Simulation summary

formula	symmetry	experiment	method	remark	formation energy [eV per atom]
PtCo₃Sc₂	R-3m	-	DFT-LDA	doubtful: it includes the strain energy of another functional's geometry	-0.56
AlAu₂Mg	Fm-3m	-	DFT-LDA	-	-0.56
Pd3PtAl8	Pm-3m	-	SCAN+rVV10	-	-0.87
Y3CuSnS7	P63	-	r²SCAN	-	-1.69
Li₂Rb₂SSe	P4mm	-	GGA-PBEsol	-	-1.21
Ti₃C₂Ge	P6₃/mmc	-	r²SCAN	-	-1.00
GaInLi₂Te₄	I-42m	-	HSE	-	-0.75
ZrLaMg₆	P4/mmm	-	DFT-LDA	-	0.01
BiP5	Cm	-	HSE06+D3(BJ)	doubtful: it includes the strain energy of another functional's geometry	0.13
Ca₃BaSe₄	Cmmm	-	r2SCAN+rVV10	-	-2.30
AGSe	R-3m	AgGaSe2 (I-42d): formation enthalpy -239.4 kJ/mol (298 K, EMF)	DFT-LDA	-	-0.30
PdMoZr₂	P4/mmm	-	GGA-PBEsol	-	-0.41
Cu₂As	P4/nmm	-	GGA-PBEsol	-	0.01
TaSe2H	R3m	-	SCAN	doubtful: it includes the strain energy of another functional's geometry	-0.79
CoCsS₂	Immm	-	MACE-MPA-0 (machine-learned potential)	doubtful: it relaxed to a cell whose proportions differ from the given one's by over 8%	-0.71
rubidium hexafluorobromate	R-3m	-	PET-MAD-S 1.6 (machine-learned potential)	-	-1.63